Calculated properties

1. rhombohedral BaTiO3 (space group R3m), Ru on Ti's site: r2SCAN with HSE06 band edges (remark: less sure for a partly filled d or f shell; a charge may not be stable; the host's gap is unsure) charge-state transition level (+3/+4) referenced to the VBM 0.47 eV, charge-state transition level (+3/+4) under the CBM 3.49 eV, charge-state transition level (+2/+3) referenced to the VBM 0.70 eV, charge-state transition level (+2/+3) under the CBM 3.26 eV, charge-state transition level (+1/+2) referenced to the VBM 0.91 eV, charge-state transition level (+1/+2) under the CBM 3.05 eV
2. aluminum nitride, point defect Ir$_{\mathrm{Al}}$, net spin moment: 3 μB for charge -1, 2 μB for charge -2: r2SCAN meta-GGA (remark: this method missed its lab check) charge-state transition level (-2/-1) referenced to the VBM 3.68 eV, charge-state transition level (-2/-1) under the CBM 1.23 eV
3. ordered Mg$_{0.75}$Cd$_{0.25}$Te (space group P$\bar{4}$3m), point defect Pb$_{\mathrm{Cd}}$, alloy with ordered site occupancies: r2SCAN+rVV10 with HSE06 band edges (remark: spin-orbit coupling matters here, and is left out; a charge may not be stable; the host's gap may be too narrow) charge-state transition level (+1/+2) referenced to the VBM 0.23 eV, charge-state transition level (+1/+2) under the CBM 2.53 eV
4. Ni-adatom defect on free-standing monolayer GeSe in the puckered phase: r2SCAN+rVV10 (remark: depends on the cell's size; an unsure charge correction; such values missed their lab check) charge-state transition level (+1/+2) referenced to the VBM -0.51 eV, charge-state transition level (+1/+2) under the CBM 2.12 eV, vacuum-referenced (+2/+1) charge transition level -5.50 eV